DFT results

With r2SCAN+rVV10, we obtain for Pd2AgTe6 in R-3 a calculated VBM–CBM gap of 0.00 eV.
With r2SCAN, we obtain for Al47LaSi16 in I4/mmm a calculated VBM–CBM gap of 0.00 eV.
With r2SCAN+rVV10, we obtain for TiTlLi2CsO4 in P1 a calculated VBM–CBM gap of 3.14 eV.
Calculations on Cu3K2CsP2 in R-3m with r2SCAN yield a calculated VBM–CBM gap of 1.37 eV.